First-principles data

Calculations on Ar on Si's site in CoSi2 in Fm-3m with RPBE (remark: not checked against measurements) yield an E_f − E_f,min for Ar sites, Co-rich limit bounded by zero native defect formation energy of 0.00 eV, an E_f − E_f,min for Ar sites, Si-rich limit bounded by zero native defect formation energy of 1.34 eV and a formation energy above that of the most favorable Ar site, for chemical potentials at the middle of their allowed range of 0.66 eV.
With RPBE, we obtain for off-center substitutional Ar at the Cu site in Al2Cu in I4/mcm (remark: not checked against measurements; a host atom left its site as it relaxed) an E_f − E_f,min for Ar sites, Cu-rich limit bounded by zero native defect formation energy of 2.40 eV, an E_f − E_f,min for Ar sites, Al-rich limit bounded by zero native defect formation energy of 1.26 eV and a formation energy above that of the most favorable Ar site, for chemical potentials at the middle of their allowed range of 1.83 eV.
With GGA-PBEsol, we obtain for off-center Ar on Ti's site in TiSi2 in Fddd (with a the shortest axis and c the longest) (remark: not checked against measurements; a host atom left its site as it relaxed) an E_f − E_f,min for Ar sites, Ti-rich limit bounded by zero native defect formation energy of 4.23 eV, an E_f − E_f,min for Ar sites, Si-rich limit bounded by zero native defect formation energy of 0.00 eV and a formation energy above that of the most favorable Ar site, for chemical potentials at the middle of their allowed range of 1.59 eV.